{"compound": "initially bare CoSi2(111), ending in a Si-Co-Si trilayer, after adsorbing 16.4 H per nm²", "system": "1.10 nm² cell", "method": "r²SCAN+rVV10", "remark": "from a provisional projection", "mean H-Co ICOHP (added H bonded to 1 Co and 1 Si) [eV]": -1.59, "mean H-Co bond order ICOBI (added H bonded to 1 Co and 1 Si)": 0.23, "mean H-Si ICOHP (added H bonded to 1 Co and 1 Si) [eV]": -3.94, "mean H-Si bond order ICOBI (added H bonded to 1 Co and 1 Si)": 0.49}